Compound & Symmetry & Case & Functional & Result \\
\hline
orthorhombic tridymite (SiO₂) & C222₁, no. 20 & -0.75% biaxial strain parallel to (001) & DFT (PBEsol) & maximum first-shell bond length around silicon 1.621 Å; strain perpendicular to the (001) plane 0.068 % \\
MnP-type PtSi & - & uniaxial strain ε = -1.6% along [001] & DFT (PBE) & maximum first-shell bond length around silicon 2.902 Å; average lateral strain 0.567 % \\
monoclinic ordered Sn₀.₂₅Si₀.₇₅O₂ & C2, no. 5 & uniaxial strain ε = +0.5% along [001] & DFT-LDA & maximum first-shell bond length around silicon 1.630 Å; average lateral strain 0.001 % \\
orthorhombic Zr₂VRu₃Si₃ & Amm2, no. 38 & uniaxial strain ε = +1.5% along [001] & DFT (PBEsol) & maximum first-shell bond length around silicon 2.769 Å; average lateral strain -0.482 % \\
monoclinic ordered Sn₀.₂₅Ge₀.₂₅Si₀.₅O₂ & Pm, no. 6 & +0.75% biaxial strain parallel to (001) & DFT (PBEsol) & maximum first-shell bond length around silicon 1.866 Å; strain perpendicular to the (001) plane -0.796 % \\
monoclinic GeSi₂O₆ & C2, no. 5 & uniaxial strain ε = +1.6% along [001] & DFT (PBEsol) & maximum first-shell bond length around silicon 1.643 Å; average lateral strain -0.342 % \\
orthorhombic TiTaSiGe & Pmmn, no. 59 & +2.4% biaxial strain parallel to (100) & r2SCAN meta-GGA & maximum first-shell bond length around silicon 3.042 Å; strain perpendicular to the (100) plane -2.046 % \\
orthorhombic LaPtInSi₂ & Pmm2, no. 25 & uniaxial strain ε = -1% along [100] & DFT (PBE) & maximum first-shell bond length around silicon 2.751 Å; average lateral strain 0.362 % \\
orthorhombic ZrPtSi₂ & Pmn2₁, no. 31 & - & DFT (PBEsol) & maximum first-shell bond length around silicon 2.917 Å \\
TaNbMoSi6 & P2 & +1% uniaxial strain along [001] & DFT (PBEsol) & maximum first-shell bond length around silicon 3.293 Å; average lateral strain -0.169 % \\
monoclinic TiSiN₂O & P2₁, no. 4 & +4.5% biaxial strain parallel to (001) & r2SCAN meta-GGA & maximum first-shell bond length around silicon 1.766 Å; strain perpendicular to the (001) plane -4.520 % \\
monoclinic Li₆SiMoO₈ & Pm, no. 6 & +3% biaxial strain parallel to (001) & DFT (PBE) & maximum first-shell bond length around silicon 1.674 Å; strain perpendicular to the (001) plane -1.781 % \\
monoclinic ordered PdSi₀.₂₅Ge₀.₇₅ & P2₁/m, no. 11 & pressurized to 3 GPa & r2SCAN meta-GGA & maximum first-shell bond length around silicon 2.872 Å; ΔV/V -2.002 % \\
monoclinic ordered HfNiGe₀.₅Si₁.₅ & Pm, no. 6 & uniaxial strain ε = -2% along [100] & DFT (PBE) & maximum first-shell bond length around silicon 2.371 Å; average lateral strain 0.699 % \\
orthorhombic ZnSiN₂ & Pna2₁, no. 33 & +1.6% biaxial strain parallel to (010) & r2SCAN meta-GGA & maximum first-shell bond length around silicon 1.762 Å; strain perpendicular to the (010) plane -1.047 % \\
FeB-type TiSi & Pnma, no. 62 & +1.6% biaxial strain parallel to (010) & DFT (PBEsol) & maximum first-shell bond length around silicon 2.787 Å; strain perpendicular to the (010) plane -1.118 % \\
orthorhombic PtPdSi₂ & Pmc2₁, no. 26 & - & DFT (PBE) & maximum first-shell bond length around silicon 2.849 Å \\
monoclinic CoPdNi₂Si₈ & Cm, no. 8 & +1.6% biaxial strain parallel to (010) & r2SCAN meta-GGA & maximum first-shell bond length around silicon 2.956 Å; strain perpendicular to the (010) plane -1.267 % \\
monoclinic ordered Sn₀.₅Ge₁.₅SiN₄ & Pm, no. 6 & +0.8% biaxial strain parallel to (001) & DFT (PBEsol) & maximum first-shell bond length around silicon 1.818 Å; strain perpendicular to the (001) plane -0.526 % \\
Sn2GeSi3N8 & Pm & +0.5% biaxial strain in the (001) plane & DFT (PBEsol) & maximum first-shell bond length around silicon 1.801 Å \\
orthorhombic ordered Ge₀.₃Si₀.₇ & Imm2, no. 44 & -1.6% biaxial strain parallel to (001) & DFT (PBEsol) & maximum first-shell bond length around silicon 2.379 Å; strain perpendicular to the (001) plane 1.252 % \\
monoclinic Si₈C₅Ge₃ & Pm, no. 6 & pressurized to 20 GPa & r2SCAN meta-GGA & maximum first-shell bond length around silicon 1.908 Å; ΔV/V -11.04 % \\
monoclinic ordered Ge₀.₇₅Si₁.₂₅C & Pm, no. 6 & -0.8% biaxial strain parallel to (100) & r2SCAN meta-GGA & maximum first-shell bond length around silicon 2.473 Å; strain perpendicular to the (100) plane 0.657 % \\
SnGe2Si3N8 & Pm & +3.6% biaxial strain in the (001) plane & DFT (PBEsol) & maximum first-shell bond length around silicon 1.839 Å; strain perpendicular to the (001) plane -3.460 % \\
monoclinic CoNi₄Si₁₀ & C2/m, no. 12 & uniaxial strain ε = -1.5% along [010] & DFT (PBE) & maximum first-shell bond length around silicon 2.725 Å; average lateral strain 0.481 % \\
SnSi3C2Ge2 & Cm & -1% biaxial strain in the (001) plane & r2SCAN meta-GGA & maximum first-shell bond length around silicon 2.092 Å; strain perpendicular to the (001) plane 0.681 % \\
C54 TiSi2 & Fddd & - & DFT (PBEsol) & maximum first-shell bond length around silicon 2.771 Å \\
W2MoSi6 & C2/m & -0.5% biaxial strain in the (010) plane & r2SCAN meta-GGA & maximum first-shell bond length around silicon 2.625 Å; strain perpendicular to the (010) plane 0.243 % \\
monoclinic Sc₂TiSiO₇ & Cm, no. 8 & uniaxial strain ε = +1% along [100] & DFT (PBEsol) & maximum first-shell bond length around silicon 1.668 Å; average lateral strain -0.370 % \\
Al2GeSiO7 & Cm & +0.5% biaxial strain in the (001) plane & DFT (PBE) & maximum first-shell bond length around silicon 1.703 Å; strain perpendicular to the (001) plane -0.385 % \\
orthorhombic ordered Sn₀.₅Ge₀.₂₅Si₀.₂₅ & Pmm2, no. 25 & - & DFT (PBEsol) & maximum first-shell bond length around silicon 2.598 Å \\
HfZr5Ti4Si6 & Amm2 & +2% biaxial strain in the (001) plane & DFT (PBE) & maximum first-shell bond length around silicon 3.172 Å; strain perpendicular to the (001) plane -1.057 % \\